Simulation summary

Within DFT-LDA, Mn₂SeTe in P-6m2 (remark: doubtful) is found to have a density of states within about 0.2 eV of the Fermi level of 0.323 states/eV per atom.
ZnCdO2 in P4/mmm was studied in DFT (PBE) (remark: doubtful), where its density of states within about 0.2 eV of the Fermi level equals 0.043 states/eV per atom.
CSi2 in P3m1 was studied in RPBE, where its density of states within about 0.2 eV of the Fermi level equals 0.179 states/eV per atom.
AuNiO₂ in P-4m2 (under uniaxial strain of +3.6% in the [110] direction) was studied in DFT (PBEsol), where its density of states within about 0.2 eV of the Fermi level equals 0.653 states/eV per atom, its energy relative to the unstrained cell equals 2.249 meV/atom and its uniaxial stress, positive in tension equals 1.812 GPa.